formula	system	method	remark	core-level O 1s binding-energy shift (relative to O bonded to 2 H in gaseous H2O) [eV]	initial-state part of the O 1s shift (relative to O bonded to 2 H in gaseous H2O) [eV]	final-state (screening) part of the O 1s shift (relative to O bonded to 2 H in gaseous H2O) [eV]
amorphous InGaZnO4 bearing 6.9 OH groups per square nanometer	O atom (in Cl3HOTa; bonded to H and Ta) of the adsorbed product of the step O-TaCl4* + H2O → O-TaCl3(OH)* + HCl (earlier: TaCl5 binds at O-H and loses Cl as HCl), coverage 0.86 per nm²	r2SCAN ΔSCF on r2SCAN+rVV10 geometries	not checked against measurements; one small patch, and a learned potential made the glass; the surface is metastable, as it has a lower form; the product may have lower forms	-2.91	0.36	-3.27